Calculated properties

Formula & Case & Theory & Remark & Result \\
\hline
Si dangling bond back-bonded to two Si and one O near the HfSiO$_4$/Si(001) interface & 0.6 Å into the Si from interface 2, the lower (001) face of Si against HfSiO4, total charge 0, reaction: Si• + H2 → Si-H + H & r2SCAN & one path at one site in one model; the released atom ends up bonded, not free; the same calculation in HSE06 missed its lab check & formation energy of the initial state from the neutral dangling bond and gas-phase H$_2$ 0.10 eV; energy at the top of the minimum-energy path relative to the unreacted neutral dangling bond and isolated H$_2$ 0.84 eV; ΔE$_{FS}$ vs. DB⁰ + H$_2$(g) -0.26 eV; ΔE$_{rxn}$ (separated reactants → separated products) 1.16 eV \\
C DB backed by three Si atoms near the interface of SiO$_2$ with the polar faces of 4H-SiC, interface model 3 & 0.8 Å into the 4H-SiC from interface 2, the C face, (000-1), of 4H-SiC against SiO2, total charge 0, reaction: C• + H2 → C-H + H & HISS & one path at one site in one model; the same calculation in HSE06 missed its lab check & formation energy of the initial state from the neutral dangling bond and gas-phase H$_2$ 0.80 eV; energy at the top of the minimum-energy path relative to the unreacted neutral dangling bond and isolated H$_2$ 0.94 eV; ΔE$_{FS}$ vs. DB⁰ + H$_2$(g) 0.59 eV; ΔE$_{rxn}$ (separated reactants → separated products) 0.13 eV \\
C dangling bond (backed by three C) near the interface of SiO2 on diamond(111) & 0.8 Å into the diamond from interface 2, total charge 0, reaction: C• + H2 → C-H + H & RPBE & one path at one site in one model; not checked against measurements & formation energy of the initial state from the neutral dangling bond and gas-phase H$_2$ 1.16 eV; energy at the top of the minimum-energy path relative to the unreacted neutral dangling bond and isolated H$_2$ 1.17 eV; ΔE$_{FS}$ vs. DB⁰ + H$_2$(g) 1.00 eV; ΔE$_{rxn}$ (separated reactants → separated products) 0.32 eV \\
a Si dangling bond (backed by three N) near the interface of Si3N4 on the polar faces of Al0.25Ga0.75N & 1.0 Å into the amorphous Si3N4 from interface 2, the N face, (000-1), of Al0.25Ga0.75N against Si3N4, total charge 0, reaction: Si• + H2 → Si-H + H & LC-ωPBE & one path at one site in one model; not checked against measurements & formation energy of the initial state from the neutral dangling bond and gas-phase H$_2$ 0.15 eV; energy at the top of the minimum-energy path relative to the unreacted neutral dangling bond and isolated H$_2$ 0.74 eV; ΔE$_{rxn}$ (separated reactants → separated products) 0.49 eV \\
Si dangling bond (backed by three O) near the interface of SiO2 on Si(001) under 1.5% biaxial tension & 3.6 Å into the amorphous SiO2 from interface 2, total charge 0, reaction: Si• + H2 → Si-H + H & RPBE & one path at one site in one model; the same calculation in HSE06 missed its lab check & formation energy of the initial state from the neutral dangling bond and gas-phase H$_2$ 0.09 eV; energy at the top of the minimum-energy path relative to the unreacted neutral dangling bond and isolated H$_2$ 0.65 eV; ΔE$_{FS}$ vs. DB⁰ + H$_2$(g) 0.65 eV; ΔE$_{rxn}$ (separated reactants → separated products) 0.52 eV \\
Ge dangling bond bonded to two Si atoms and one Ge atom near the interface between SiO$_2$ and fully relaxed Si$_{0.5}$Ge$_{0.5}$(001) & 0.5 Å into the Si0.5Ge0.5 from interface 2, total charge 0, reaction: Ge• + H2 → Ge-H + H & r2SCAN & one path at one site in one model; the released atom ends up bonded, not free; the same calculation in HSE06 missed its lab check & formation energy of the initial state from the neutral dangling bond and gas-phase H$_2$ -0.02 eV; ΔE$_{rxn}$ (separated reactants → separated products) 1.48 eV \\
Si3≡Si• dangling bond near the Al$_2$O$_3$/Si(001) interface & 0.9 Å into the Si from interface 1, the upper (001) face of Si against Al2O3, total charge 0, reaction: Si• + H2 → Si-H + H & HISS & one path at one site in one model; the bonds that change differ from those named; the released atom ends up bonded, not free; the same calculation in HSE06 missed its lab check & formation energy of the initial state from the neutral dangling bond and gas-phase H$_2$ 0.34 eV; energy at the top of the minimum-energy path relative to the unreacted neutral dangling bond and isolated H$_2$ 1.39 eV; ΔE$_{FS}$ vs. DB⁰ + H$_2$(g) -0.32 eV; ΔE$_{rxn}$ (separated reactants → separated products) 1.28 eV \\
twofold-coordinated N with a dangling bond (bonded to two Si) near Si$_3$N$_4$/GaN interfaces on polar GaN faces & 4.8 Å into the amorphous Si3N4 from interface 2, the N face, (000-1), of GaN against Si3N4, total charge 0, reaction: N• + H2 → N-H + H & RPBE & one path at one site in one model; not checked against measurements & formation energy of the initial state from the neutral dangling bond and gas-phase H$_2$ 0.84 eV; energy at the top of the minimum-energy path relative to the unreacted neutral dangling bond and isolated H$_2$ 0.86 eV; ΔE$_{FS}$ vs. DB⁰ + H$_2$(g) 0.53 eV; ΔE$_{rxn}$ (separated reactants → separated products) 0.18 eV \\
dangling bond on a Ge atom back-bonded to three O atoms near the interface between nitrided GeO$_2$ and Ge(001) & 5.1 Å into the amorphous GeO2 from interface 1, total charge 0, reaction: Ge• + H2 → Ge-H + H & RPBE & one path at one site in one model; not checked against measurements & formation energy of the initial state from the neutral dangling bond and gas-phase H$_2$ 0.36 eV; ΔE$_{rxn}$ (separated reactants → separated products) 1.31 eV \\
Si dangling bond (Si₂Ge back-bonds) near the interface of SiO$_2$ with Si$_{0.75}$Ge$_{0.25}$(110) strained to the Si lattice & 0.8 Å into the Si0.75Ge0.25 from interface 2, total charge 0, reaction: Si• + H2 → Si-H + H & r2SCAN+rVV10 & one path at one site in one model; the released atom ends up bonded, not free; the same calculation in HSE06 missed its lab check & formation energy of the initial state from the neutral dangling bond and gas-phase H$_2$ 0.05 eV; energy at the top of the minimum-energy path relative to the unreacted neutral dangling bond and isolated H$_2$ 1.02 eV; ΔE$_{FS}$ vs. DB⁰ + H$_2$(g) 0.71 eV; ΔE$_{rxn}$ (separated reactants → separated products) 1.30 eV \\
an N dangling bond (backed by three Ga) near the interface of HfO2 on GaN(0001) & 1.1 Å into the GaN from interface 2, the N face, (000-1), of GaN against HfO2, total charge 0, reaction: N• + H2 → N-H + H & r2SCAN & one path at one site in one model; the start is hardly a minimum; the released atom ends up bonded, not free; not checked against measurements & formation energy of the initial state from the neutral dangling bond and gas-phase H$_2$ 0.69 eV \\
•Ga≡N3 defect near the interface of SiO$_2$ on polar-face GaN & 0.7 Å into the GaN from interface 1, the Ga face, (0001), of GaN against SiO2, total charge 0, reaction: Ga• + H2 → Ga-H + H & RPBE & one path at one site in one model; the released atom ends up bonded, not free; the reactants have a lower arrangement; not checked against measurements & formation energy of the initial state from the neutral dangling bond and gas-phase H$_2$ 0.87 eV \\
Si$_2$N$_2$O on (001) silicon & Si dangling bond (backed by three Si, a centre of the Pb family) near the interface, 0.8 Å into the Si from interface 1, total charge 0, reaction: Si• + H2 → Si-H + H & HSE06 & one path at one site in one model; the released atom ends up bonded, not free; an end point may not be fully relaxed; this method missed its lab check & formation energy of the initial state from the neutral dangling bond and gas-phase H$_2$ 0.45 eV; energy at the top of the minimum-energy path relative to the unreacted neutral dangling bond and isolated H$_2$ 1.41 eV; ΔE$_{rxn}$ (separated reactants → separated products) 1.30 eV \\
Ge dangling bond back-bonded to two Ge and one O near the SiO$_2$/Ge(001) interface & 0.6 Å into the Ge from interface 1, total charge 0, reaction: Ge• + H2 → Ge-H + H & LC-ωPBE & one path at one site in one model; the released atom ends up bonded, not free; not checked against measurements & formation energy of the initial state from the neutral dangling bond and gas-phase H$_2$ 0.12 eV; energy at the top of the minimum-energy path relative to the unreacted neutral dangling bond and isolated H$_2$ 1.32 eV; ΔE$_{rxn}$ (separated reactants → separated products) 1.15 eV \\
a Ge dangling bond (backed by two Ge and one O) near the interface of Al2O3 on Ge(001) & 0.3 Å into the Ge from interface 2, the lower (001) face of Ge against Al2O3, total charge 0, reaction: Ge• + H2 → Ge-H + H & RPBE & one path at one site in one model; the released atom ends up bonded, not free; an end point may not be fully relaxed; the path dips below its start; not checked against measurements & formation energy of the initial state from the neutral dangling bond and gas-phase H$_2$ 0.74 eV \\
near-interface As dangling-bond trap with Al, Ga and In back bonds (one of each) for Al$_{2}$O$_{3}$ on As-terminated In$_{0.5}$Ga$_{0.5}$As(001) & 1.1 Å into the In0.5Ga0.5As from interface 1, the upper As-terminated (001) face of In0.5Ga0.5As against Al2O3, total charge 0, reaction: As• + H2 → As-H + H & HSE06 & one path at one site in one model; the released atom ends up bonded, not free; not checked against measurements & formation energy of the initial state from the neutral dangling bond and gas-phase H$_2$ 0.35 eV; ΔE$_{FS}$ vs. DB⁰ + H$_2$(g) 0.07 eV; ΔE$_{rxn}$ (separated reactants → separated products) 1.73 eV \\
an In dangling bond (backed by two As and one O) near the interface of HfO2 on In-terminated InAs(001) & 0.3 Å into the InAs from interface 1, the upper cation-terminated (001) face of InAs against HfO2, total charge 0, reaction: In• + H2 → In-H + H & HSE06 & one path at one site in one model; the released atom ends up bonded, not free; not checked against measurements & formation energy of the initial state from the neutral dangling bond and gas-phase H$_2$ 0.23 eV; energy at the top of the minimum-energy path relative to the unreacted neutral dangling bond and isolated H$_2$ 1.66 eV; ΔE$_{FS}$ vs. DB⁰ + H$_2$(g) 1.42 eV; ΔE$_{rxn}$ (separated reactants → separated products) 1.95 eV \\